- Ti2Fe4BeAl (space group P4/mmm), (111) slab: r²SCAN surface energy 2.03 J m-2
- Pb2LuTaO6 (space group P21/c): HSE06 calculated electronic band gap 3.86 eV